First-principles data

crystal  space group  system  theory  remark  result
orthorhombic Rb2TaNbO6  Imm2, No. 44  same cell size and shape as K2TaNbO6  HSE06 hybrid DFT  -  calculated direct gap E_g,dir 3.486 eV
orthorhombic CrFeH  Pmma, No. 51  -  r2SCAN meta-GGA  -  mean atomic volume 8 Å³ per atom
monoclinic Co5Cu2  C2/m, No. 12  -  SevenNet-0 (machine-learned potential)  -  formation energy from the elements 0.1 eV per atom
rhombohedral Pb2Sn2MgS5  R3m, No. 160  -  MACE-MPA-0 (machine-learned potential)  -  elastic tensor component C44 36.06 GPa; Voigt-Reuss-Hill Poisson ratio ν_VRH 0.316; polycrystalline longitudinal sound velocity 3.872 km s⁻¹; polycrystalline shear wave velocity 2.007 km s⁻¹; Debye temperature derived from elastic moduli 230.3 K
rhombohedral TiAg  R-3m, No. 166  -  PBEsol+DMFT  -  largest long-lived d-shell local moment in the paramagnetic state 0.324 μB; largest instantaneous d-electron local moment 1.726 μB; ratio of the quasiparticle effective mass to the band mass 1.274
monoclinic GeH3F  P21/c, No. 14  -  r2SCAN+D3(BJ)  -  formation energy from the elements -0.6 eV per atom
Ba3SrGe2O6  P-3m1  -  HSE06 hybrid DFT  -  electron effective mass 0.73 m_0
tetragonal Mn4FeIr3  I4/mmm, No. 139  -  SevenNet-0 (machine-learned potential)  without LO-TO splitting  highest Γ-point phonon frequency 263 cm-1